Crystal  System  Functional  Remark  Chlorine 2p3/2 electron binding energy below the Fermi level after calibration against a single experimental peak [eV]
p(2×2)-O/Ir(111) (0.25 ML, fcc hollow)  Cl atom (bonded to Si, and to Ir of the surface) of intact adsorbed Si2Cl6, coverage 0.98 per nm²  RPBE ΔSCF on r²SCAN+rVV10 geometries  its lab check passed, but had no case like this; at best metastable, as a reacted form is lower  199.58